Ge5Mn12 [R32] was studied in Meep, on r²SCAN, where its wire-grid extinction ratio at 248 nm equals 30.6 dB and its wire-grid transmittance at 248 nm equals 45 %.

Within Boltzmann transport at a constant relaxation time (r²SCAN's bands fitted to HSE06's, with spin-orbit coupling), AlO6Y3 [Cmc2_1] (temperature: 900, bands: hse06, doping: 21) is found to have a Seebeck coefficient with 10²¹ electrons per cm³ at 900 K from the bands alone of -133 μV/K, a conductivity mass with 10²¹ electrons per cm³ at 900 K of 2.40 mₑ, a complexity factor with 10²¹ electrons per cm³ at 900 K of 0.6, a peak power factor with electrons at 900 K for 10 fs of 21.0 μW/(cm K²), a peak power factor with electrons at 900 K for 10 fs along the best axis of 43.5 μW/(cm K²) and a ratio of the best axis's peak power factor with electrons at 900 K to the worst axis's at that doping of 8.5.

stannite Cu2ZnSiTe4 [I-42m] (gap: own, wavelength: 589, thickness: 500) was studied in r²SCAN with independent particles and r²SCANh's gap, where absorption reaches 1 per μm (remark: by direct transitions alone, 0.18 eV above the indirect gap), where its photon energy at which absorption reaches 1 per μm equals 1.24 eV.

Within r²SCAN+rVV10, a C2HgN2(101) slab [I-42d] is found to have a surface energy of 0.24 J/m2.

Within r²SCAN+DMFT at 600 K with a fixed double counting, antiperovskite Mn3NiN [Pm-3m] is found to have a resistivity's change with a tenth of the assumed scattering rate of 1 %, a paramagnet's power factor at 600 K by DMFT of 0.0 μW/(cm K²) and a paramagnet's electronic thermal conductivity at 600 K by DMFT of 8.0 W/(m K).

The (112) surface of LuPt2Si2 [I4/mmm] was studied in r2SCAN meta-GGA, where its surface energy equals 1.37 J/m2.

MgP4Si2Zn [I-4] was studied in derived from AMSET without the carriers' screening of phonons (r²SCAN's bands fitted to HSE06's, with spin-orbit coupling), and from the phonons' Boltzmann equation (r²SCAN), where its peak figure of merit with holes at 600 K for the lattice scaled from 300 K equals 0.148.

FeSSb [P2_1/c] was studied in AMSET without the carriers' screening of phonons (r²SCAN's bands fitted to HSE06's, with spin-orbit coupling), where its mobility of electrons at 600 K by AMSET equals 7 cm²/(V s), its peak power factor with electrons at 600 K by AMSET equals 51.0 μW/(cm K²), its Seebeck coefficient with 10¹⁹ electrons per cm³ at 600 K by AMSET equals -628 μV/K, its peak figure of merit with electrons at 600 K for an assumed lattice equals 1.65, its mobility of electrons at 600 K by AMSET along the second-best axis equals 8 cm²/(V s) and its rate at which polar phonons scatter electrons in the pure crystal at 600 K equals 73.2 per ps.

a CaHg5In2(101) slab [I4/mmm] was studied in r2SCAN meta-GGA (remark: perhaps lowered by a distortion), where its surface energy equals 0.41 J/m2.

In4PbSr3 [Cmcm] was studied in r2SCAN meta-GGA, where its resistivity at 300 K equals 75.2 μΩ cm.

Al2InN3 [P6_3mc] (temperature: 300) was studied in r2SCAN meta-GGA, where its lattice thermal conductivity along c at 300 K by the Boltzmann equation in r2SCAN equals 50.05 W/(m K).

AlB2Co2 [Cmmm] was studied in r2SCAN meta-GGA, where its density equals 6.25 g/cm³, its energy above competing phases equals 69 meV/atom, its cohesive energy equals 5.35 eV/atom and its states at Fermi level equals 0.36 per eV per atom.

monoclinic O3V2 was studied in HSE06, on the structure from r²SCAN+U, of the electrons alone, at long wavelengths, where its refractive index equals 2.387 and its birefringence equals 0.139.

AsNb3 [Pm-3n] was studied in r2SCAN meta-GGA, where its resistivity at 300 K of a square wire 8 nm wide in r2SCAN, with any correction for spin-orbit coupling equals 94.2 μΩ cm, its Drude lifetime of the electrons at 300 K in r2SCAN, with any correction for spin-orbit coupling equals 10.2 fs, its phonon-limited resistivity at 77 K by Ziman's formula in r2SCAN, with any correction for spin-orbit coupling equals 8.72 μΩ cm, its plasma energy in r2SCAN, with any correction for spin-orbit coupling equals 2.65 eV, its rise of the phonon-limited resistivity with temperature at 300 K in r2SCAN, with any correction for spin-orbit coupling equals 0.372 % per K and its ratio of the highest to the lowest resistivity by direction in r2SCAN, with any correction for spin-orbit coupling equals 1.00.

TaNbW2S8 [Pmm2] (temperature: 300, mass of: S, mass: 79.0) was studied in Boltzmann equation in r²SCAN+rVV10, with S's mass set to 79 (remark: without scattering by electrons; metallic, and in good metals electrons carry most of the heat; the lattice part leaves out scattering by electrons, so may be too high), where its lattice thermal conductivity along b at 300 K by the Boltzmann equation in r2SCAN, with one element's mass changed equals 1.82 W/(m K) and its lattice thermal conductivity along c at 300 K by the Boltzmann equation in r2SCAN, with one element's mass changed equals 35.61 W/(m K).

a CoGe8Sc4(113) slab [Pmm2] (NM calculation) was studied in r2SCAN meta-GGA, where its surface energy equals 1.00 J/m2.

ClMoO4Tb [C2/m] was studied in HSE06 hybrid DFT, where its density equals 4.82 g/cm³ and its energy above competing phases equals -21 meV/atom.

Bi3GeS6 [Cmc2_1] was studied in HSE06 hybrid DFT, where its computed band gap equals 0.00 eV.

chalcopyrite AlCuS2 was studied in HSE06 with spin-orbit coupling where it matters, averaged at 300 K, over all directions, where its mean hole mass in HSE06 equals 1.28 mₑ. In experiments on it, the hole mass is 1.1 m_e (single crystal, heavy holes, topmost valence band V1, from exciton translation mass 1.0-1.3, exciton reflectivity analysis).

Within DFT (PBEsol), CaAg2Ge2 [I4/mmm] is found to have a bulk modulus of 77 GPa.

Ge3LaNb [P6_3/mmc] was studied in r²SCAN+rVV10, where its shear modulus equals 70 GPa and its Young's modulus equals 174 GPa.

chalcopyrite AgGaSe2 [I-42d] was studied in AMSET without the carriers' screening of phonons (r²SCAN's bands fitted to HSE06's, with spin-orbit coupling), where its mobility of electrons at 600 K by AMSET equals 217 cm²/(V s), its Seebeck coefficient with 10¹⁹ electrons per cm³ at 600 K by AMSET equals -147 μV/K, its mobility of electrons at 600 K by AMSET along the second-best axis equals 204 cm²/(V s), its rate at which polar phonons scatter electrons in the pure crystal at 600 K equals 52.9 per ps, its share of polar phonons in the pure crystal's scattering of electrons at 600 K equals 92 % and its conductivity with 10¹⁹ electrons per cm³ at 600 K by AMSET equals 245 S/cm.

The (0001) surface of Zr2Fe3Al [P63/mmc] was studied in r2SCAN meta-GGA, where its surface energy equals 2.24 J/m2.

Al5Si [Cmmm] was studied in anisotropic Eliashberg theory in r²SCAN, where its superconducting temperature by anisotropic Eliashberg theory in r2SCAN, with any correction for spin-orbit coupling equals 4.7 K.